ωB97M-V/SMD//B3LYP-D4 run on Ti(OH)3–OSi(OH)3 in aqueous solution, reactant state, dash marks the bond to be attacked finished: bond order (Wiberg) of the Ti–O linkage to the departing fragment = 0.88, q_IAO(central Ti) = 1.55 e, partial charge on the leaving oxygen from intrinsic atomic orbital analysis = -0.91 e, HOMO level = -11.263 eV, orbital energy of the possibly diffuse LUMO = 0.496 eV